Computed values

5-layer stack of WS2 in AbA CaC AcA BaB AbA stacking, site order: bottom to top, uppercase = anion / LDA (remark: not checked against measurements) / V_2 − V_1 (mean electrostatic potential at each layer's atoms, layers numbered from the bottom) 90.1 mV / V_3 − V_2 (mean electrostatic potential at each layer's atoms, layers numbered from the bottom) 0.7 mV / V_4 − V_3 (mean electrostatic potential at each layer's atoms, layers numbered from the bottom) 78.2 mV / V_5 − V_4 (mean electrostatic potential at each layer's atoms, layers numbered from the bottom) -12.2 mV
aqueous conversion of [Zn(NCS)(H2O)5]⁺ (octahedral, singlet, ligand bound by 1 N) to [Zn(NCS)(H2O)3]⁺ (tetrahedral, singlet, ligand bound by 1 N), balanced by liquid water; ligand, in any protonation state: thiocyanate / PBE0-D3(BJ)/SMD//B3LYP-D4 with no outer waters (remark: not checked against measurements) / ΔG°(25 °C) 5.7 kJ/mol
the gas-phase ligand exchange Ru(CH3)Cp(CO)2 + AlH3 → RuH(CH3)(CO)2 + AlH2Cp / ωB97M-V//ωB97X-D3(BJ) / Eckart-barrier tunneling enhancement factor at the highest saddle point at 100 °C 1 / Eckart-barrier tunneling enhancement factor at the highest saddle point at 200 °C 1 / Eckart-barrier tunneling enhancement factor at the highest saddle point at 300 °C 1 / Eckart-barrier tunneling enhancement factor at the highest saddle point at 400 °C 1
the reaction cyclo[CH(O)CH2CH2CHCHCH2CH2CH]* → cyclo[CCH2CH2CHCH(O)CH2CH2CH]* + H* on Ir(211) / rev-vdW-DF2 (remark: this method missed its lab check) / activation barrier relative to the adsorbed reactant 0.10 eV
bare Ru(0001), Cl atom (in ClSi; bonded to Si) of reacted Si2Cl6 (split into ClSi (on Ru), 3 × Cl (on Ru) and Cl2Si (on Ru)), coverage 0.99 per nm² / r2SCAN ΔSCF on r2SCAN+rVV10 geometries (remark: its lab check passed, but had no case like this; other products may be lower) / Fermi-referenced Cl 2p3/2 XPS binding energy calibrated to a single measured peak 199.27 eV
Si DB backed by three Si atoms near the Si(001)/HfSiO4 interface, 0.6 Å into the Si from interface 1, the upper (001) face of Si against HfSiO4, total charge 0, reaction: Si• + H2O → Si-OH + H / LC-ωPBE (remark: one path at one site in one model; the released atom ends up bonded, not free; an end point may not be fully relaxed; more than one step, with one saddle converged; the path dips below its start; the reactants have a lower arrangement; not checked against measurements) / activation energy of the forward reaction 1.03 eV
diffusion of the Ni self-interstitial in bulk CsCl-type NiAl / r2SCAN (remark: not checked against measurements) / E_mig 0.22 eV
C [Fd-3m], Sr on C's site, charge -1, 1 unpaired electron, no free-carrier scattering, 1e20 defects/cm³ / r2SCAN + T-matrix and Boltzmann transport (remark: this method missed its lab check on dopants that give free carriers; leaves out scattering by the defect's spin or reorientation; its structure depends on the supercell's size) / lattice thermal conductivity (T = 300 K, boundary mean free path Λb = 20 nm) 58.3 W/m·K / lattice thermal conductivity (T = 300 K, boundary mean free path Λb = 100 nm) 145 W/m·K / lattice thermal conductivity (T = 300 K, boundary mean free path Λb = 1000 nm) 251 W/m·K
a C vacancy near the interface of SiO2 on the polar faces of 4H-SiC, 3.8 Å into the 4H-SiC from interface 1, the Si face, (0001), of 4H-SiC against SiO2, at a site bonded to 4 Si / HSE06 (remark: one site in one model; this method missed its lab check) / vertical (+2 → +1) level relative to the valence band maximum of 4H-SiC 1.81 eV / lattice relaxation energy following the vertical +2 → +1 transition 0.42 eV / vertical (+1 → +2) level relative to the valence band maximum of 4H-SiC 0.90 eV / lattice relaxation energy following the vertical +1 → +2 transition 0.49 eV / ΔQ between the relaxed geometries of charge states +2 and +1 1.5 amu^½ Å
α-cristobalite SiO2(101) with 4.9 NH2 per nm², band of the twist of NH2 bonded to Hf and Si (the higher in wavenumber of 2 such; one mode per cell) at the reacting site after the step N-H* + HfCl4 → N-HfCl3* + HCl, 1.6 nm² cell / HSE06-D3(BJ) (remark: such values missed their lab check in r2SCAN+rVV10; one of several forms of this termination; the product may have lower forms) / vibrational frequency in the harmonic approximation 1031 cm⁻¹
Cu(CF3C(O)CC(CF3)O)(hfac) adsorbed on Cu(111), hfac: hexafluoroacetylacetonate / RPBE//rev-vdW-DF2 (remark: the same calculation in rev-vdW-DF2 missed its lab check) / formation energy referenced to solid Cu and gas-phase H2O, CH4, HF and H2 25.09 eV
gaseous PH2 / PBE0-D3(BJ) / molecular dipole moment 0.58 D / HOMO energy level -7.24 eV / calculated frontier orbital energy gap 4.13 eV / zero-point correction 35.3 kJ/mol / molar entropy under standard conditions of pressure, 298 K 213 J/(mol K) / calculated harmonic wavenumber of the strongest IR absorption band 2398 cm⁻¹
gas-phase dissociation InCl3(NCMe) → InCl2(NCMe) + Cl, NCMe: acetonitrile / r2SCAN-D4//ωB97X-D3(BJ) (remark: not checked against measurements) / energy required to break the bond at T = 0 K 3.91 eV
the gas-phase dissociation WOF4(NHMe2) → WF4(NHMe2) + O / B2GP-PLYP-D3(BJ)//ωB97X-D3(BJ) (remark: not checked against measurements) / energy required to break the bond at T = 0 K 7.48 eV
amorphous InGaZnO4 of low density (5.24 g/cm³), Zn atom (bonded to 4 O; 3.98 Å from the defect) at an O vacancy holding one H (charge -1; as H on metal; the missing O was bonded to 2 Ga and 1 Zn; nearest metals Ga at 1.8 Å, Ga at 1.9 Å, Zn at 2.4 Å, Zn at 3.1 Å and Zn at 3.3 Å) / HSE06 on r2SCAN geometries (remark: such values missed their lab check; a learned potential made the glass; metals trap two of the electrons, and in HSE06 such forms are almost never as stable as charge +1) / ⁶⁷Zn C_Q -16.3 MHz
LaIn3 [Pm-3m], r2SCAN structure / r2SCAN + Boltzmann transport with a constant mean free path (remark: not checked against measurements) / three-axis average of the transverse orbital MR at a field-mean free path product of 100 T nm 2.0 % / three-axis average of the transverse orbital MR at a field-mean free path product of 1000 T nm 42 % / three-axis-averaged longitudinal orbital magnetoresistance at Bλ = 100 T·nm 1.5 % / three-axis-averaged longitudinal orbital magnetoresistance at Bλ = 1000 T·nm 25 %